We ran HSE on Na10AsPO8Te2 (P-4m2) and found that its electron effective mass m* is 0.36 m₀.

When intermetallic ZrRuIrAl (No. 216) is calculated with HSEsol, the electron effective mass m* is 0.26 m₀.

When the sodium magnesium tin selenide Na2MgSnSe4 (No. 82) is calculated with GGA-PBEsol, the electron effective mass m* is 0.24 m₀.

When the rubidium iridium telluride RbIrTe2 (No. 166) is calculated with r²SCAN, the electron effective mass m* is 0.25 m₀.

We ran r²SCAN on the iron indium silicide Fe3In2Si3 (No. 2) (remark: doubtful: the gap is so narrow that the bands may be inverted) and found that its electron effective mass m* is 2.86 m₀.

When the magnesium cadmium mercury sulfide Mg2CdHg5S8 (No. 121) is calculated with GGA-PBEsol, the electron effective mass m* is 0.07 m₀.

When ThSe2Cl2 (No. 12) is calculated with HSE12, the electron effective mass m* is 0.42 m₀.

We ran GGA-PBEsol on the strontium calcium bismuth oxide Sr2Ca3Bi2O2 (No. 115) and found that its electron effective mass m* is 0.15 m₀.